crystal, case, theory, remark, result
amorphous In-Ga-O with In:Ga = 1:5, "Ga atom (bonded to 5 O; 2.77 Å from the defect) at an O vacancy with one H 4.1 Å away (charge +1; as H on metal; the missing O was bonded to 3 Ga; the metals nearest to the vacant site are Ga at 2.2 Å, Ga at 2.6 Å, Ga at 2.9 Å, Ga at 3.1 Å and Ga at 3.1 Å)", LAK on r2SCAN geometries, "such values missed their lab check; a learned potential made the glass; the sign means little, as η is near 1", ⁷¹Ga NMR quadrupolar coupling parameter C_Q -15.3 MHz
amorphous Ga-Zn-O with Ga:Zn = 5:1, "Ga atom (bonded to 4 O; 3.71 Å from the defect) at interstitial H (charge +1; as a hydroxyl; nearest metals Ga at 2.4 Å, Ga at 2.4 Å, Ga at 2.8 Å, Zn at 2.9 Å and Ga at 3.0 Å)", LAK on r2SCAN geometries, such values missed their lab check; a learned potential made the glass, ⁷¹Ga NMR quadrupolar coupling parameter C_Q 10.1 MHz
amorphous Ga2O3, "Ga atom (with a share of the trapped electrons; neighbours O at 1.83, 1.92 and 1.96 Å; nearest metal Ga at 2.51 Å; 1.61 Å from the defect) at an O vacancy (charge 0; the missing O was bonded to 3 Ga; nearest metals Ga at 1.6 Å, Ga at 1.6 Å, Ga at 2.7 Å, Ga at 3.1 Å and Ga at 3.6 Å)", HSE06 on r2SCAN geometries, such values missed their lab check; a learned potential made the glass, ⁷¹Ga NMR quadrupolar coupling parameter C_Q -29.2 MHz; quadrupolar asymmetry parameter η_Q 0.42
amorphous In-Ga-Zn oxide (In:Ga:Zn = 1:4:1), "Ga atom (bonded to 4 O at 1.83 to 1.93 Å), defect-free, quenched sample 5", r2SCAN with semicore states, "such values missed their lab check; a learned potential made the glass; the sign means little, as η is near 1", ⁷¹Ga NMR quadrupolar coupling parameter C_Q -17.1 MHz
amorphous In-Ga-O with In:Ga = 2:1, "Ga atom (bonded to 4 O at 1.84 to 1.91 Å), non-defective cell, melt-quench realization 8", r2SCAN with semicore states, such values missed their lab check; a learned potential made the glass, ⁷¹Ga NMR quadrupolar coupling parameter C_Q 13.0 MHz